First-principles data

The reaction Mg(C5H5)2(g) + H* → MgC5H5* + C5H6(g) (exchange with a surface group; the molecule's C atom bonds to the surface group's H atom, and the rest of the molecule stays on the surface) at a surface N atom on H-covered GaN(000$\bar{1}$) surface (3/4 ML H, 1.05 nm² supercell) was studied in HSE06-D3(BJ)//r²SCAN+rVV10 (remark: not checked against measurements), where its reactant adsorption energy (negative if bound) equals -1.14 eV, its reaction energy ΔE, separated reactants → separated products equals -0.17 eV and its energy of the adsorbed products relative to the separated reactants, before desorption equals 0.10 eV.
Tetraisopropoxohafnium adsorbed on Ru (0001), bare (1.57 nm² periodic slab model) was studied in transition-state theory on optB88-vdW//r²SCAN+rVV10 (remark: not checked against measurements), where its Arrhenius activation energy of molecular desorption at 250 °C equals 2.93 eV, its base-10 logarithm of the rate constant for desorption of the intact molecule in s⁻¹ at 150 °C equals -12.7, its base-10 logarithm of the rate constant for desorption of the intact molecule in s⁻¹ at 250 °C equals -6.0, its base-10 logarithm of the rate constant for desorption of the intact molecule in s⁻¹ at 350 °C equals -1.5 and its base-10 logarithm of the rate constant for desorption of the intact molecule in s⁻¹ at 450 °C equals 1.8.
Within DD-PBE0 on HSE06 geometries, a substitutional Sn impurity at the Ti site in anatase (titanium dioxide) (charge +1, spin 1/2, about C2v symmetry, nucleus: O with 3 Ti at 1.92 to 1.99 Å, 2.71 Å from the atom with the most spin, mean of 4 alike) (remark: the sign means little, as η is near 1) is found to have a ¹⁷O NQCC of 1.15 MHz.
the gas-phase reaction Sb(OSiMe3)3 → Sb(OSiMe3)2 + OSiMe3 was studied in a collision-limit estimate on CCSD(T)//PBE0-D3(BJ) (remark: not checked against measurements), where its maximum possible log10 k∞ at 200 °C, k∞ in s⁻¹ equals -24.1, its maximum possible log10 k∞ at 300 °C, k∞ in s⁻¹ equals -16.2 and its maximum possible log10 k∞ at 400 °C, k∞ in s⁻¹ equals -10.7.
Within PBEsol + Boltzmann transport with electron-phonon scattering, LiMg2Ga [Fm-3m] (remark: the same calculation in r2SCAN missed its lab check on Hall coefficients for a constant mean free path) is found to have an ordinary R$_{H}$ (295 K, B → 0) of 3.97 ×10⁻¹⁰ m³/C and a phonon-limited Hall mobility μ$_{H}$ at 295 K of 16 cm²/(V s).
Within rev-vdW-DF2, the adsorbate cyclo[C(CC)CCHCHCH] on an IrAl(110) slab with Al and Ir both in the terminating layer is found to have a net QTAIM charge on the adsorbate of -1.47 e, an adsorbate-induced work function change, one adsorbate per 1.02 nm² of -0.41 eV and a highest harmonic vibrational frequency of the adsorbate of 3137 cm-1.
Within harmonic transition-state theory on RPBE//rev-vdW-DF2, the surface reaction Ti(NH$_{2}$)I$_{2}$_ads → Ti(NH$_{2}$)I_ads + I_ads on TiN(100), N/Ti termination is found to have a log10(k$_{f}$/s⁻¹) at 200 °C of 6.4, a log10(k$_{f}$/s⁻¹) at 300 °C of 7.5, a log10(k$_{f}$/s⁻¹) at 400 °C of 8.2 and a common logarithm of the rate constant of the back reaction in s⁻¹ per site, at 300 °C and unit coverages of 11.1.
Within optB88-vdW//rev-vdW-DF2, Nb$_{6}$Zn$_{7}$ [R$\bar{3}$m] (remark: not checked against measurements) is found to have a harmonic-level free energy change on formation from the elements at 200 °C of -0.089 eV/atom, a harmonic-level free energy change on formation from the elements at 300 °C of -0.081 eV/atom and a harmonic-level free energy change on formation from the elements at 400 °C of -0.074 eV/atom.
A substitutional Cu impurity at the Al site in corundum (aluminum oxide) (net charge -2, off-centre Cu in the optimised geometry) was studied in r2SCAN, where its Cu off-centering distance d$_{off}$ equals 0.54 Å.
the elementary step CH$_{3}$NH* + * → CH$_{2}$NH* + H* on Mo(111) was studied in rev-vdW-DF2, where its C-H separation at the saddle point for the dissociating bond equals 1.56 Å, its transition-state imaginary-mode wavenumber with immobile slab atoms, sign dropped equals 932 cm-1, its total net Bader charge of the adsorbed species in the TS geometry equals -0.67 e and its E$_{ZPE}$(TS) − E$_{ZPE}$(IS) equals -0.14 eV.
Within PBEsol, orthorhombic antipolar HfO$_{2}$ (space group No. 61, Pbca) containing indium on 6.25% of its cation sites and charge-balancing oxygen vacancies on 1.56% of its O sites (fully relaxed Hf$_{30}$In$_{2}$O$_{63}$ supercell, one special quasi-random structure) (remark: not checked against measurements) is found to have a ΔE relative to the polar Pca2_1 phase of -11.3 meV per formula unit.
Within r2SCAN, amorphous InGaZnO$_{4}$ (quenching rate = 3 K/ps) with one O atom replaced by N (charge -1, as a nitride ion, with N bonded to In at 2.07 Å, In at 2.08 Å, In at 2.09 Å, Zn at 2.40 Å) (remark: a learned potential made the glass) is found to have a highest local vibrational mode frequency of the defect (harmonic, frozen host) of 670 cm-1 and a net Bader charge of that nitrogen atom of -1.50 e.